DFT results

P on the Si site at the (111) twin boundary in MnP-type NiSi (most stable site, one solute atom per 1.14 nm²) was studied in r2SCAN, where its distance from the P solute to the nearest Ni atom equals 2.20 Å, its distance from the P solute to the nearest Si atom equals 2.20 Å, its atoms-in-molecules (AIM) charge of the P solute atom equals -0.80 e and its Voronoi volume V_V of solute P equals 12.4 Å³.